With GFN1-xTB (tight binding), we obtain for WSSe in P-3m1 (+1.5% biaxial strain parallel to (0001)) a strain energy of 5.330 meV atom⁻¹ and a mean in-plane stress σ∥ (positive = tensile) of 3.093 GPa.
With DFT-PBEsol, we obtain for LuMg3 in Pm-3m a crystal density of 4.306 g/cm3, an average distance from each atom to its closest neighbor of 3.233 angstrom, a lattice constant a of 4.572 angstrom and a Mg-site bond length averaged over the 12 nearest neighbours of 3.233 angstrom.
With DFT-r2SCAN, we obtain for Ge2SbGaTe5 in P3m1 (remark: doubtful: it includes the strain energy of another functional's geometry) an E_f of -0.09 eV atom⁻¹.
Calculations on Pb2CoZnO4 in P4/mmm with DFT-r2SCAN yield a computed Eg of 0.00 eV.